Calculated properties

[r²SCAN] H diffusion along the coincidence interface of Cu(111) with Ru(0001), matched at 13:12 surface cells, rotated by 16.1°, Ru strained by -2.7% and -2.7% (remark: this method missed its lab check; an idealized interface): migration barrier of the interstitial H (along [-101]) = 0.36 eV, migration barrier of the interstitial H (along [1-21]) = 0.36 eV
[r2SCAN+rVV10] initially bare rutile GeO2(110), after replacing 8.4 O per nm² by S, 1.07 nm² cell (remark: a rebuilt layer, which a real surface needn't reach; sensitive to the slab's thickness): mean Bader charge before the modification (surface Ge bonded to 1 S of the added atoms) = 2.53 e, mean Bader charge after the modification (surface Ge bonded to 1 S of the added atoms) = 2.30 e, mean length of the intact back bonds to O before the modification (surface Ge bonded to 1 S of the added atoms) = 1.883 Å, mean length of the intact back bonds to O after the modification (surface Ge bonded to 1 S of the added atoms) = 1.860 Å
[HSE06 ΔSCF] GeO2 on Ge(001), Ge atom (bonded to 1 O at 1.80 Å and 3 Ge at 2.42 to 2.44 Å; 1.7 Å into the Ge from the interface) in a stack (remark: atoms' shifts narrowly missed their lab check; one small model of the interface): core-level Ge 2p binding-energy shift (relative to the mean line inside the Ge) = 0.51 eV
[rev-vdW-DF2//r2SCAN+rVV10] Cl-terminated rutile TiO2(110) with terminal and bridging chlorine coverages of 2.6 and 2.6 nm⁻², respectively, etch step *TiCl2 + *O + HF(g) + HF(g) → *TiCl2-F + *O-H + HF(g), where F is shared with Ti (HF splitting its H-F bond over TiCl2 and O, with a second HF as the proton's relay), at a site where one Ti atom starts bonded to O at 1.83, O at 1.84, O at 1.96, O at 2.01, Cl at 2.47, Cl at 2.50 Å, 1.15 nm² cell (remark: not checked against measurements; includes the strain of a crowded layer; sensitive to the slab's thickness): co-adsorption energy of both molecules before reaction (negative if bound) = -1.58 eV
[r2SCAN with HSE06 band edges] luzonite Ga0.75Al0.25As, Au_Ga, an ordered alloy, in the growth that favours it most, with chemical potentials relative to the elements of 0 eV for Au and -0.83 eV for Ga (remark: a lower state may be missing; not checked against measurements): formation energy with Fermi level at valence band top (charge +1) = 1.87 eV
[HISS] V_O in a-In-Ta-O (In:Ta = 5:1), mean over sites (remark: a learned potential made the glass; not checked against measurements; single trapped electrons weren't searched, and may be lower in hybrids; some of its traps are shallow in r2SCAN, and may ionise in a larger cell; at some sites another trap is over 1 eV lower): transition level below conduction band (+2/0) = -0.09 eV, transition level below conduction band (+2/0, after any downhill hop at each charge) = -0.12 eV
[rev-vdW-DF2] TMS-functionalized SiO2(101) (α-cristobalite, 2.4 OTMS and 2.4 OH per nm²), band of the rock of CH3 bonded to Si (mixed with the motion of the slab's own bonds; the highest in wavenumber of 3 such; 4 modes per cell) at the reacting site before the step O-H* + HfCl4 → O-HfCl3* + HCl, 1.6 nm² cell (remark: not checked against measurements; one of several forms of this termination; less sure, as it couples to atoms that were held): infrared intensity (per cell, field normal to the surface) = 38 km/mol
[HSE] w-aluminium nitride, Sc_Al–Hf_Al complex, charge 0, spin 1/2, about C1 symmetry, nucleus: Al with 4 N at 1.88 to 1.89 Å, 5.32 Å from the atom with the most spin (remark: the isotropic part lacks core polarization): isotropic ²⁷Al hyperfine coupling a = 18.1 MHz, axial ²⁷Al hyperfine coupling b (A∥ = a + 2b) = 0.85 MHz
[r²SCAN] amorphous multicomponent oxide with In, Ga and Zn cations in a mole ratio of 1:3:2, O atom (bonded to 1 In, 1 Ga and 2 Zn; 3.66 Å from the defect) at an O vacancy holding one H (charge -1; as H on metal; the missing O was bonded to 2 Ga and 2 Zn; nearest metals Ga at 1.8 Å, Zn at 2.2 Å, Ga at 2.4 Å, Zn at 3.3 Å and Ga at 3.6 Å) (remark: such values missed their lab check; a learned potential made the glass; metals trap two of the electrons, and in HSE06 such forms are almost never as stable as charge +1): quadrupole coupling C_Q of ¹⁷O = 3.42 MHz, field-gradient asymmetry η = 0.55
[r2SCAN + transition-state theory with a kT/h prefactor] •Si≡(Ge,O,Si) dangling bond near the interface of the HfO2/SiO2/Si0.5Ge0.5(001) stack with the Si0.5Ge0.5 strained to Si, 0.4 Å into the Si0.5Ge0.5 from interface 4, the lower (001) face of Si0.5Ge0.5 against SiO2, total charge 0, reaction: Si• + H2O → Si-OH + H (remark: one path at one site in one model; the released atom ends up bonded, not free; more than one step, with one saddle converged; not checked against measurements): log10 of the zero-point-corrected forward rate per second (at 125 °C) = -1.8, log10 of the zero-point-corrected forward rate per second (at 400 °C) = 4.5, log10 of the zero-point-corrected reverse rate per second (at 125 °C) = -6.0, log10 of the zero-point-corrected reverse rate per second (at 400 °C) = 1.9
[RPBE//rev-vdW-DF2] SiHCl3 on N(CH3)2-covered, Si-terminated Mo3Si(110) (N(CH3)2 coverage 3.7 nm⁻²), 1.35 nm² cell (remark: the same calculation in rev-vdW-DF2 missed its lab check on clean surfaces; the search may have missed a lower arrangement of the layer): adsorption energy (negative if bound) = 0.26 eV
[PBEsol + Kubo-Greenwood] scandium trialuminide (Al3Sc) (space group Pm-3m, cubic), randomly distributed Hf_Sc substitutional defects, 12.0 per 100 lattice sites, or 48% of the Sc sites, atoms at rest, averaged over directions (remark: the extrapolation to zero broadening is over 20% unsure): residual resistivity = 8.4 μΩ cm, residual resistivity per defect concentration = 0.70 μΩ cm per % of sites
[RPBE on rescaled r2SCAN geometries] molybdenum (Mo) (space group Im-3m, cubic), decohesion at a (100) layer of tantalum atoms substituting for molybdenum, 2.52 Ta per nm² or 1 per 4 primitive cells of the plane, neutral cell, cut between atomic planes 1.58 Å apart (remark: the same calculation in r2SCAN missed its lab check; may be of another magnetic state): change in the relaxed work of separation per Ta atom (its segregation energy from the crystal to the new surface, negative if it embrittles) = 0.26 eV, relative change in the relaxed work of separation (from the pure crystal's) = 1.7 %
[rev-vdW-DF2] atomic Br adsorbed on Al-terminated D023-ZrAl3(110): zero-point energy change on adsorption = 0.02 eV, net Bader charge on the adsorbate = -0.82 e, work function change on adsorption (one adsorbate per 1.47 nm²) = 0.10 eV, highest harmonic wavenumber of the adsorbate = 144 cm-1
[rev-vdW-DF2] pristine Ru(0001) slab, band of the C-C stretch of CH bonded to two C, Pt and Ru (mixed with the bend of CH bonded to two C, Pt and Ru; C-C stretch of C bonded to three C and Pt; the higher in wavenumber of 2 such; one mode per cell) at the reacting site after the step Pt(MeCp)Me3 → C9H15Pt* + H* (Pt(MeCp)Me3 dissociates at a C-H bond of the ring's methyl), 1.0 nm² cell (remark: such values missed their lab check in r2SCAN+rVV10; the product may have lower forms): harmonic wavenumber = 1246 cm-1
[r2SCAN with HSE06 band edges] MgZn3Se4 (space group P-43m), Sb on Mg's site, an ordered alloy, in the growth that favours it most, with chemical potentials relative to the elements of 0 eV for Sb and -2.46 eV for Mg (remark: not checked against measurements): formation energy with Fermi level at valence band top (charge +2) = -0.51 eV, formation energy with Fermi level at valence band top (charge +1) = 0.06 eV, formation energy with Fermi level at valence band top (charge 0) = 2.13 eV, formation energy with Fermi level at valence band top (charge -1) = 4.64 eV, formation energy with Fermi level in mid gap = 1.37 eV
[r²SCAN] amorphous indium-gallium oxide (3:1 In:Ga), O atom (bonded to 2 In and 1 Ga; 3.54 Å from the defect) at interstitial H (charge -1; as a hydroxyl; nearest metals Ga at 2.7 Å, Ga at 2.7 Å, In at 2.8 Å, In at 2.8 Å and Ga at 3.2 Å) (remark: not checked against measurements; a learned potential made the glass; metals trap two of the electrons, and in HSE06 such forms are almost never as stable as charge +1; includes a lasting rearrangement of the glass; without the cell's charged background, about 0.2 eV higher per unit of positive charge; with the core hole its sign may differ): initial-state O 1s binding-energy shift (relative to its element's mean in the defect-free film) = -0.45 eV, initial-state O 1s binding-energy shift (relative to the same atom without the defect) = 0.10 eV
[harmonic transition-state theory on r2SCAN+rVV10//rev-vdW-DF2] Si2H6* → SiH3SiH2* + H* on acac-precovered Ir(211) (1.6 acac/nm²), 1.82 nm² cell, acac: acetylacetonate (remark: the same calculation in rev-vdW-DF2 missed its lab check on clean surfaces' barriers; it may split as it lands; the layer has a lower arrangement that the search missed; the search may have missed a lower arrangement of the layer; the saddle is mainly another motion than the bond's breaking; may be too fast, as any rise to the separated fragments isn't counted; a reactant or product has no intact minimum): log10 of the forward rate constant in s⁻¹ (200 °C) = 12.3, log10 of the forward rate constant in s⁻¹ (300 °C) = 12.3, log10 of the forward rate constant in s⁻¹ (400 °C) = 12.3
[r²SCAN] O diffusion in bulk hcp Ti (remark: this method missed its lab check): energy of the substitutional O above the most stable state of O there = 2.37 eV, energy of the interstitial O above the most stable state of O there = 0.00 eV
[HSE06 on r2SCAN geometries] amorphous gallium-zinc oxide (1:2 Ga:Zn), O atom (bonded to 1 Ga and 2 Zn; 3.66 Å from the defect) at an O vacancy (charge 0; the missing O was bonded to 1 Ga and 3 Zn; nearest metals Zn at 1.5 Å, Ga at 1.7 Å, Zn at 2.2 Å, Zn at 2.2 Å and Zn at 3.3 Å) (remark: such values missed their lab check; a learned potential made the glass): quadrupole coupling C_Q of ¹⁷O = 5.06 MHz
[r²SCAN] indium monophosphide (InP) (space group F-43m, cubic), Si_In substitutional defect in the In core of a 60° full dislocation, Burgers vector 1/2⟨110⟩, line along ⟨110⟩, glide plane (111), core structure: glide set, with a 5/7 ring and a single period, one defect per 16.7 Å of line: distance from Si to its nearest atom (in the bulk, charge +1) = 2.31 Å, Löwdin charge of Si (in the bulk, charge +1) = 0.48 e
[HSE06 ΔSCF on r2SCAN geometries] amorphous gallium-zinc oxide (5:1 Ga:Zn), O atom (neighbours Ga at 1.87 Å (which has 4 O), Ga at 1.89 Å (4 O), Ga at 1.91 Å (4 O)), defect-free, quenched sample 6 (remark: not checked against measurements; a learned potential made the glass): core-level O 1s binding-energy shift (relative to its element's mean in the defect-free film) = 0.88 eV
[r2SCAN on HSE06 geometries] hexagonal boron nitride, C_B–Al_B complex, at the measured lattice, charge 0, spin 1/2, about C1 symmetry, nucleus: B with 3 N at 1.42 to 1.48 Å, 2.49 Å from the atom with the most spin (remark: in a test radical the isotropic part was over 25% off the all-electron value): isotropic ¹¹B hyperfine coupling a = 9.65 MHz, axial ¹¹B hyperfine coupling b (A∥ = a + 2b) = 3.61 MHz
[r²SCAN] substitutionally Hf-doped MgZnO2 (Pmc21), Hf_Mg on 3.12% of the Mg sites, 6.6×10²⁰ cm⁻³, ordered alloy, periodic array of neutral dopants, at the undoped r2SCAN lattice, no spin-orbit coupling (remark: not checked against measurements; the Fermi level is uncertain): Fermi level above the conduction band edge = 1.096 eV